First-principles data

r2SCAN meta-GGA gives an O atom (bonded to 1 In, 1 Ga and 1 Zn; 2.77 Å from the defect) at interstitial H (charge -1; as H on metal; nearest metals In at 1.7 Å, Ga at 2.8 Å, Ga at 3.5 Å and Zn at 3.7 Å) in low-density a-InGaZnO₄ (ρ = 4.75 g/cm³) (remark: not checked against measurements; a learned potential made the glass; usually not the lowest form at this charge; without the cell's charged background, about 0.2 eV higher per unit of positive charge; with the core hole its sign may differ) an initial-state ΔBE(O 1s) vs. the O mean in the defect-free film of -0.88 eV and an initial-state ΔBE(O 1s) vs. the same atom without the defect of -1.13 eV.
r2SCAN meta-GGA gives an O atom (bonded to 2 In and 1 Ga; 3.01 Å from the defect) at an O vacancy (charge 0; the missing O was bonded to 1 In and 2 Ga; nearest metals Ga at 1.6 Å, Ga at 1.7 Å, In at 2.0 Å, Ga at 3.0 Å and Ga at 3.3 Å) in amorphous phase of In-Ga-Zn-O with 1:4:1 cation stoichiometry (remark: not checked against measurements; a learned potential made the glass; with the core hole its sign may differ) an initial-state ΔBE(O 1s) vs. the O mean in the defect-free film of -0.62 eV and an initial-state ΔBE(O 1s) vs. the same atom without the defect of 0.04 eV.